* Li(110)–LaScO3(001) interface: r2SCAN+rVV10 with HSE06 band edges electron barrier 1.29 eV
* amorphous Ho0.9Ti0.1O1.55 on Ge: r2SCAN with hybrid band edges (remark: a learned potential made the glass; this method failed its lab check; 4f levels left out) electron barrier 2.555 eV, hole barrier 2.584 eV
* film of P63/mmc Co(0001) on Pmc21 InGaN2(010) [wurtzite (10-10)]: r2SCAN+rVV10 with HSE06 band edges (remark: this method failed a lab check: a barrier's change between two metals on one substrate) electron barrier -0.01 eV, hole barrier 1.60 eV
* film of P4/mmm TiAl(101) on P21 Te2O5(10-1): r2SCAN+rVV10 with HSE06 band edges (remark: this method failed a lab check: a barrier's change between two metals on one substrate) electron barrier 1.12 eV, hole barrier 2.21 eV
* Ta2Si on 6H-SiC(0001): r2SCAN with HSE06 band edges (remark: this method failed its lab check) electron barrier 0.68 eV, hole barrier 2.23 eV
* RuAl(110)–LiF(001) interface: r2SCAN+rVV10 with HSE06 band edges electron barrier 6.34 eV
* Sn on SiGe(001): r2SCAN with HSE06 band edges (remark: this method failed a lab check: a barrier's change between two contacts on one III–V crystal; this method failed a lab check: a barrier's change between two nitrides or other such compounds on Si or Ge) electron barrier 0.80 eV, hole barrier 0.24 eV
* film of Er on GaN(000-1): r2SCAN with HSE06 band edges (remark: this method failed its lab check; 4f levels left out) electron barrier 0.64 eV, hole barrier 2.51 eV